DFT results

Crystal  Symmetry  Case  Method  Largest shift of a host atom [Å]
Pb4Cd2S3Se3  C2/m  neutral H interstitial, 36-atom cell  DFT-PBEsol  0.388